First-principles data

1. atomic C on the Si/Ti-terminated C54-TiSi2(131) surface, axes a < b < c, 1.4 C atoms/nm², most stable site: rev-vdW-DF2 (remark: this method missed its lab check on pure metals) formation energy of adsorbed carbon from CH4(g) with 2 H2(g) as byproduct (negative means exothermic) 1.72 eV
2. Cl adatom on the mixed Al/Co-terminated CoAl(110) surface, Cl at 1.5 at./nm², strongest binding site: r2SCAN+rVV10 on rescaled rev-vdW-DF2 geometries (remark: the same calculation in rev-vdW-DF2 missed its lab check on pure metals; the slab may have a lower magnetic state) energy of HCl(g) → adsorbed Cl + ½ H2(g), negative if exothermic -1.62 eV